According to r²SCAN, vanadium (V, which isn't a vacancy) on Sn's site in rutile SnO2 (P42/mnm) (charge +1, atom: Sn with 6 O at 2.03 to 2.15 Å, 3.2 Å from the defect) has a QTAIM atomic charge of Sn in the ground state of 2.56 e and a shift in the QTAIM atomic charge of Sn from its value in the defect-free crystal of -0.02 e.
At the r2SCAN on HSE06 geometries level, a Si vacancy defect paired with an O-on-C substitution in 3C-SiC (3C polytype, charge +1, spin 3/2, about C3v symmetry, nucleus: C with 3 Si at 1.84 to 1.85 Å, with the most spin, mean of 3 alike) (remark: a state with opposed spins is lower; not HSE06's ground state) shows a spin density integrated over the atom's Voronoi cell of 0.763 electrons.
At the r2SCAN+rVV10 level, a Si dangling bond (backed by three N) near the interface of Si3N4 on the polar faces of Al0.25Ga0.75N (1.0 Å into the amorphous Si3N4 from interface 2, the N face, (000-1), of Al0.25Ga0.75N against Si3N4, total charge 0, reaction: among the atoms of Si• + HCl, a step that breaks N-Si and Si-H and forms N-H and Si-Cl) (remark: one path at one site in one model; not checked against measurements) shows a formation energy of the initial state from the neutral dangling bond and gas-phase HCl of -0.37 eV and a ΔE of reaction, isolated reactants to isolated products of 0.49 eV.
According to r2SCAN + a Boltzmann size-effect model, alpha-ThSi2-type LaSi2 (I41/amd) ((001) top surface, current in that plane and perpendicular to [100], single crystal with fully diffuse surfaces) (remark: not checked against measurements; its bulk resistivity comes from a calculation that missed its lab check) has a ρ(295 K) of a square wire, w = h = 5 nm of 45.2 micro-ohm cm, a ρ(295 K) of a square wire, w = h = 10 nm of 33.8 micro-ohm cm and a ρ(295 K) of a square wire, w = h = 20 nm of 27.8 micro-ohm cm.
At the r²SCAN level, an O atom (bonded to 2 In, 1 Ga and 1 Zn; 2.74 Å from the defect) at an O vacancy holding two H (charge 0; as two H on metals; the missing O was bonded to 1 Ga and 3 Zn; nearest metals Zn at 1.7 Å, Zn at 1.9 Å, Zn at 1.9 Å, Ga at 2.4 Å and In at 3.5 Å) in a-InGaZnO (In:Ga:Zn = 1:2:1) (remark: such values missed their lab check; a learned potential made the glass; includes a lasting rearrangement of the glass) shows a ¹⁷O quadrupole coupling constant (C_Q) of 1.46 MHz and an electric field gradient asymmetry parameter of 0.65.
According to scalar-relativistic LDA, the isolated neutral Mn–Te diatomic system (lowest electronic state found, relative to the separate atoms) (remark: not checked against measurements) has a V(r = 1.3 Å) of 43.18 eV, a V(r = 1.4 Å) of 27.35 eV, a V(r = 1.5 Å) of 16.66 eV, a V(r = 1.6 Å) of 9.421 eV, a V(r = 1.8 Å) of 1.202 eV and a V(r = 2 Å) of -2.266 eV.
According to optB88-vdW//r2SCAN+rVV10, (cyclopentadienyl)tris(dimethylamido)hafnium adsorbed on a full inhibitor layer of butanethiol (bound by BuSH → C4H9S* + ½ H2; 5.7 per nm²) on clean Ru(0001) (1.57 nm² cell) (remark: not checked against measurements) has a molecular adsorption energy (negative if bound) of -0.90 eV.
At the harmonic transition-state theory on rev-vdW-DF2 level, C2H5* → C2H4* + H* on the Ni/Si-terminated NiSi(010) surface (lattice parameters b < a < c) (remark: this method missed its lab check on barriers) shows a decadic logarithm of the forward rate coefficient in s⁻¹ at 200 °C of -0.1, a decadic logarithm of the forward rate coefficient in s⁻¹ at 300 °C of 2.1, a decadic logarithm of the forward rate coefficient in s⁻¹ at 400 °C of 3.6 and a log10 of the reverse rate constant in s⁻¹ at 300 °C, per site at unit coverages of -1.3.
At the scalar-relativistic ωB97M-V level, the isolated neutral O–As diatomic system (lowest electronic state found, spin-unrestricted) (remark: unlike r2SCAN's) shows a net number of unpaired electrons at 0.2 Å of 1.
At the DFT-LDA level, an NbOI2-type monolayer of NbOCl2 (at +2% biaxial strain, in a form with no polar shift, on the polar form's lattice) (remark: not checked against measurements) shows an energy difference ΔE (this structure minus the polar one) of 63.64 meV per 8-atom cell.
At the r²SCAN level, a vanadium-on-Ga substitution in ZnInGaO4 (R3m, No. 160) (ordered model, charge +2) shows a V displacement from the ideal lattice site of 0.04 Å.
According to HISS, an unsaturated Si bond with three Si back-bonds near the SiO2/Si0.75Ge0.25(001) interface, Si0.75Ge0.25 being strained to Si (0.8 Å into the Si0.75Ge0.25 from interface 2, total charge -1, reaction: Si-H + H in a bond of the channel → bare Si + H2) (remark: one path at one site in one model; the bonds that change differ from those named; the products have a lower arrangement; the same calculation in HSE06 missed its lab check) has a reverse reaction barrier of 0.62 eV.
According to transition-state theory on ωB97M-V//r2SCAN+rVV10 with a CCSD(T) cluster correction, the etch step (*O)2SiF2 + HF(g) → (*O)SiF3 + *OH (HF breaking the Si-O back bond; once the site has reacted with 1 HF) on α-cristobalite SiO2(101) with 4.9 single silanols per nm² (1.63 nm² cell) (remark: r2SCAN+rVV10 missed its lab check on barriers; a higher saddle may lie on the way) has a log10 of the rate per vacant site in s⁻¹ for barrier crossing from the gas phase, 1 Torr and 25 °C of -14.8, a log10 of the rate per vacant site in s⁻¹ for barrier crossing from the gas phase, 1 Torr and 250 °C of -7.7, a log10 of the rate per vacant site in s⁻¹ for barrier crossing from the gas phase, 1 Torr and 600 °C of -3.9, a log10 of the first-order rate constant in s⁻¹ for reaction of the adsorbed reactant at 25 °C of -13.5, a log10 of the first-order rate constant in s⁻¹ for reaction of the adsorbed reactant at 250 °C of -2.6 and a log10 of the first-order rate constant in s⁻¹ for reaction of the adsorbed reactant at 600 °C of 3.2.
At the HSE level, interstitial Al in B-Ta2O5 (remark: a lower state may be missing; this method missed its lab check on levels) shows a zero-phonon line for hole capture in charge state +2 of 4.26 eV, a Franck–Condon shift for hole capture at charge +2 of 0.88 eV, a mean phonon energy of the q → q + 1 hole-capture transition with q = +2 of 84 meV, a Huang–Rhys factor (lower bound) for hole capture in the +2 charge state of 10.5, a ΔE_b (classical, nonradiative hole capture, q = +2) of 3.23 eV and a free-to-bound emission peak (radiative hole capture, initial q = +2) of 3.37 eV.
At the r²SCAN level, a C-on-O substitution in monoclinic HfO2 (on the O site with 3 Hf neighbours at a mean 2.08 Å, net spin 1 μB at charge +5 and 0 μB at charge +4) (remark: it has rearranged away from the named sites; one charge is never the lowest (negative U); other motions may carry the capture; one vibration describes it poorly; the carrier changes its orbital on the way; from an extrapolated curve; such barriers missed their lab check, and real ones can be far lower) shows a Marcus barrier for electron capture in charge state +5 of 0.11 eV.
According to HISS, an N(Si)2 dangling-bond defect near the interfaces of Si3N4 with the polar faces of GaN (3.3 Å into the amorphous Si3N4 from interface 1, the Ga face, (0001), of GaN against Si3N4, total charge +1, reaction: N-H + H on an anion → bare N + H2) (remark: one path at one site in one model; not checked against measurements) has an E(initial) − E(neutral DB) − E(H2, gas) − E(hole at GaN VBM) of -4.92 eV.
At the r2SCAN+rVV10 level, the reaction H2O(g) → OH* + H* (dissociative adsorption) at the two atoms of one dimer (bare Si and bare Si) on clean Si(001)-(2×1) (2.36 nm² cell) (remark: not checked against measurements) shows an adsorption energy before reaction (negative if bound) of -0.94 eV and an E(product) − E(separated reactants) of -2.71 eV.
At the GGA-PBEsol level, an isolated 0.43 nm thick (10-10) slab of Co (P63/mmc, No. 194) (4 atomic layers, both faces Co-terminated and cut 0.71 Å above the next layer) shows a largest local magnetic moment on any atom of 1.78 Bohr magnetons, a minimum atomic magnetic moment m_min (negative when opposite to the largest moment) of 1.67 Bohr magnetons and a summed site magnetic moments Σm_i per 4-atom cell of 6.90 Bohr magnetons.
According to r2SCAN+rVV10, boron-doped wurtzite Al0.67Sc0.33N (8.33% of cation sites) ((0001) film at -3% biaxial strain, one quasi-random Al28Sc16B4N48 cell, lowest unconstrained path found for polarization reversal in 48 formula units) has a V‡ per cation site of 22.49 Å³, a lattice parameter ratio c/a of the transition-state structure of 1.665 and a theoretical bandgap energy (at the transition state) of 3.06 eV.
At the scalar-relativistic PBE0 level, the isolated neutral C–Cl diatomic system (lowest electronic state found, head-on collision, by centre-of-mass energy) (remark: not checked against measurements) shows a r_min at 1000 eV of 0.3078 Å and a r_min at 3000 eV of 0.1785 Å.
According to harmonic transition-state theory on r2SCAN+rVV10//rev-vdW-DF2, SiCl2N(CH3)2* decomposition to SiClN(CH3)2* + Cl* on the Si termination of C49-TiSi2(021) in the a < c < b cell setting (remark: the same calculation in rev-vdW-DF2 missed its lab check on barriers; the barrier may be too low, as DFT didn't follow the whole path) has a decadic logarithm of the forward rate coefficient in s⁻¹ at 200 °C of 11.4, a decadic logarithm of the forward rate coefficient in s⁻¹ at 300 °C of 11.5, a decadic logarithm of the forward rate coefficient in s⁻¹ at 400 °C of 11.7 and a log10 of the reverse rate constant in s⁻¹ at 300 °C, per site at unit coverages of 4.7.
According to B2GP-PLYP-D3(BJ)//ωB97X-D3(BJ), gaseous CoF(CO)2 (name: dicarbonylfluorocobalt) (remark: not checked against measurements; spin-contaminated) has a vertical IP of 9.31 eV, an adiabatic IP of 8.62 eV, an AEA of 1.57 eV and a first VDE of the corresponding monoanion of 1.67 eV.
At the DD-PBE0 on HSE06 geometries level, a N-on-O substitution in ordered Hf0.5Zr0.5O2 (Pc, No. 7) (polar orthorhombic phase, Hf and Zr in alternate (001) planes, charge 0, spin 1/2, on the O site with 2 Hf and 1 Zr at a mean 2.11 Å, about C1 symmetry, nucleus: O with 2 Hf at 2.04 to 2.16 Å and 1 Zr at 2.15 Å, 2.67 Å from the atom with the most spin) (remark: this charge is never the stable one) shows a ¹⁷O Fermi contact term of -14.6 MHz, an anisotropic ¹⁷O hyperfine coupling constant b (A∥ = a + 2b) of -7.77 MHz, a ¹⁷O nuclear quadrupole coupling e²Qq/h of 1.68 MHz and a spin density integrated over the atom's Voronoi cell of 0.045 electrons.
At the ωB97M-V/C-PCM//B3LYP-D4 level, the HF-assisted Si-O hydrolysis step in aqueous etching of SiO2 (modeled by the Si(OSiH3)2F-OSiH3 cluster) (3 further explicit waters, etchant at 1 mol/L, associative path) (remark: this method missed its lab check; the change with temperature is unreliable) shows a log10 k (Eyring, per bond, k in s⁻¹, 80 °C, 1 M etchant) of -1.1.
According to r2SCAN+rVV10, polar orthorhombic (Pca21) HfO2 with Ca on 3.12% of the cation sites and compensating vacancies on 1.56% of the O sites ((001) film at -2% biaxial strain, one quasi-random Hf31CaO63 cell, uniform polarization reversal with the polar and spacer layers swapping roles) has a mean anion shift relative to the cation sublattice of 0.568 Å and a mean effective charge of an anion over its switching displacement of -2.02 e.
According to transition-state theory on rev-vdW-DF2//r2SCAN+rVV10, the reaction MoO2Br2 → MoO2Br* + Br* at a full inhibitor layer of butanethiol (bound by BuSH → C4H9S* + ½ H2; 5.6 per nm²), less one molecule per cell, on bare TiN(100) surface (1.78 nm² cell, gas at 10 Pa) (remark: not checked against measurements; from a constrained structure, not a true saddle; its electronic state is in doubt; the inhibitors move aside, over an unknown barrier; the reference layer relaxed to a lower form; the top may be a constrained point on the way into the layer; with estimated vibrations) has a log10(k/s⁻¹) from the adsorbed state at 400 °C of 7.5.
At the PBE0-D3(BJ)/SMD//B3LYP-D4 level, the aqueous cleavage of the Sn-O bond of Sn(OH)3-OSn(OH)3 (a cluster model of SnO2) by OH⁻ (3 further explicit waters, etchant at 1 mol/L, hydrolysis) (remark: this method missed its lab check; includes the metal's uptake of water; the metal may hold too few waters; forms with a further bridge, which can be much lower, were left out) shows a free energy of the pre-reaction complex with respect to the isolated reactants at 25 °C of -110.9 kJ mol⁻¹, a relative Gibbs free energy of the Sn–O cleavage TS at 25 °C (separated reactants = 0) of -72.0 kJ mol⁻¹ and a G(product complex) − G(separated reactants) at 25 °C of -81.5 kJ mol⁻¹.
At the r2SCAN+rVV10 level, SiMe(OMe)3 adsorbed on hydroxylated α-Al2O3(0001), with 15.3 bridging OH per nm² (coverage 0.73 per nm², intact) shows a slab deformation energy of 0.05 eV, an adsorbate preparation energy of 0.03 eV, an interaction term of the adsorption energy, with adsorbate and surface in their deformed geometries of -0.94 eV and a nonlocal dispersion contribution to the adsorption energy of -0.41 eV.
At the GGA-PBEsol level, O diffusion along the Cu(111)/Ti-terminated TiN(111) coincidence interface (matched at 4:3 surface cells, rotated by 30°, TiN strained by -2.4% and -2.4%) (remark: the same calculation in r2SCAN missed its lab check; an idealized interface) shows an activation enthalpy of diffusion in the [-101] direction, including any defect formation enthalpy of 0.75 eV, an activation enthalpy of diffusion in the [1-21] direction, including any defect formation enthalpy of 0.75 eV, a change in diffusion activation energy from bulk to boundary (direction of lowest activation energy) of 0.18 eV and a Q_gb,min − Q_bulk + E_seg of -2.87 eV.
According to r2SCAN+rVV10, the etch step *Al + *F → AlF(g) (the Al is an adatom, and takes F from the terrace) on Al(111) with 0.9 F per nm² on its terrace (1.10 nm² cell) has a r(Al-F) at the TS, bond formed of 2.70 Å and a lower bound on the imaginary frequency of the first-order saddle point of 93 cm-1.
According to r2SCAN with spin–orbit coupling + Boltzmann transport, Re3N (P-6m2) (remark: the same calculation in r2SCAN missed its lab check) has an electron-phonon resistivity at 373 K along [100] of 23.4 micro-ohm cm, a ρ_c(373 K), phonon-limited of 15.7 micro-ohm cm and a direction-averaged phonon-limited resistivity at 373 K of 20.1 micro-ohm cm.
According to rev-vdW-DF2, decomposition of B2* to 2 B* on Al-terminated RuAl(100) (remark: the saddle has no imaginary mode on a rigid slab) has a d_TS(B–B) of the breaking bond of 2.58 Å, a net charge on the adsorbate at the saddle point (Bader partitioning) of -3.47 e and a ZPE(TS) − ZPE(reactant state) of -0.06 eV.